When Bi₂AuLiSe₄ in P2/m is calculated with GGA-PBEsol, the density of states N(E) averaged over approximately EF ± 0.2 eV is 0.126 states/eV per atom. When SnCuCo in I4mm (under an applied pressure of 8 GPa) is calculated with LDA, the density of states N(E) averaged over approximately EF ± 0.2 eV is 0.683 states/eV per atom, the avg. Fermi velocity vF is 3.642 10⁵ m/s, the near-EF spin polarization is -29.68 % and the highest spin magnetic moment among all atomic sites is 0.603 μB. When a two-dimensional crystal of MoTe₂ (+0.8% equibiaxial in-plane strain) is calculated with mBEEF, the density of states N(E) averaged over approximately EF ± 0.2 eV is 0.148 states/eV per atom. We ran mBEEF on Ga₂InBSb₄ in R3m (under an applied pressure of 2 GPa) and found that its density of states N(E) averaged over approximately EF ± 0.2 eV is 0.061 states/eV per atom.